Calculated properties

KAgF<sub>2</sub> (potassium silver fluoride) (Pmma) | vdW-DF3-opt2 | cell volume per atom: 16.4 A^3/atom
Mn-Ni-Zn compound MnNi<sub>6</sub>Zn (P-6m2), uniaxial strain ε = -2.4% along [1-100] | PBEsol+DMFT | largest long-lived d-shell local moment in the paramagnetic state: 3.430 μ_B | max. d-shell μ<sub>inst</sub>: 3.612 μ_B
tetragonal SrZrO3 (I4/mcm) | DFT-PBEsol | calculated electronic band gap: 3.71 eV
Ta<sub>2</sub>Cr<sub>3</sub>C<sub>2</sub>N<sub>3</sub> (P3m1) | DFT-PBEsol | calculated electronic band gap: 0.00 eV
Cd<sub>3</sub>Zn<sub>3</sub>SeTe<sub>5</sub> (P2/m), pressurized to 4.5 GPa | DFT-r2SCAN | cell volume per atom: 23.5 A^3/atom
Mg<sub>2</sub>TaS<sub>3</sub> (magnesium tantalum sulfide) (P-3m1) | rSCAN | density of electronic states g(E) within roughly 0.2 eV on either side of the Fermi level: 0.252 states/eV per atom
titanium orthosilicate (Pmmm), biaxial ε<sub>∥</sub> = -3%, (001) plane | DFT-PBEsol (remark: without LO-TO splitting) | top zone-centre optical mode: 952 cm^-1
Cs<sub>2</sub>SnH<sub>5</sub>F (I4mm), using the Rb<sub>2</sub>SnH<sub>5</sub>F cell parameters | DFT-HSE06 | strong-absorption onset (α = 10 μm⁻¹): 5.536 eV | reflectivity R(λ = 589 nm): 8.157 % | real refractive index (589 nm): 1.800 | extinction coefficient at 589 nm: 0.000 | real refractive index (193 nm): 2.196 | extinction coefficient at 193 nm: 0.578
W-Ir compound W<sub>3</sub>Ir (Pm-3n) | DFT-PBEsol | cell volume per atom: 15.4 A^3/atom
BaSrRhGe (barium strontium rhodium germanide) (R3m), biaxial ε<sub>∥</sub> = -2%, (0001) plane | PET-OMat-S (machine-learned potential) | cell volume per atom: 34.7 A^3/atom
CdCoAl<sub>4</sub>O<sub>8</sub> (cadmium cobalt aluminum oxide) (F-43m) | revTPSS | net magnetic moment μ: 0.21 μB/atom
Sr2CuAuO4 (C2/m) | DFT-HSE06 | cell volume per atom: 15.2 A^3/atom